First-principles data

Q: What does r2SCAN with a full core hole give for an O atom (neighbours Zn at 1.99 Å (which has 4 O), In at 2.13 Å (5 O), In at 2.29 Å (5 O), In at 2.37 Å (6 O)) in non-crystalline InGaZnO₄ formed by cooling at 270 kelvin per picosecond (no defects, quench #3, broadening = 1 eV, energy calibrated to expt. ZnO peak) (remark: such values missed their lab check; a learned potential made the glass)?
A: The onset of the O K-edge absorption (where the cross-section reaches 0.25 Mb) is 531.41 eV, the centroid of the O K-edge absorption (over 528 to 548 eV) is 537.97 eV, the peak energy of the O K-edge absorption (1st of 4 peaks) is 533.1 eV, the peak energy of the O K-edge absorption (2nd of 4 peaks) is 535.9 eV, the peak energy of the O K-edge absorption (3rd of 4 peaks) is 538.0 eV and the peak energy of the O K-edge absorption (4th of 4 peaks) is 544.6 eV.